Simulation summary

crystal & symmetry & case & functional & result \\
\hline
tetragonal NaGa$_4$ & I4/mmm & under biaxial strain of -3.6% in the (001) plane & PBE+D3(BJ) & density of states within about 0.2 eV of the Fermi level 0.187 states/eV per atom; energy relative to the unstrained cell 18.37 meV/atom; mean in-plane stress, positive in tension -4.315 GPa \\
monoclinic W$_2$TiRuO$_8$ & P2/m & under biaxial strain of +3% in the (001) plane & PBE & lattice constant a 4.973 Å; lattice constant b 2.952 Å; lattice constant c 9.268 Å; density 7.870 g/cm³; mean distance to the nearest neighbour 1.967 Å; shortest distance from Ru to its first shell of neighbours 2.047 Å \\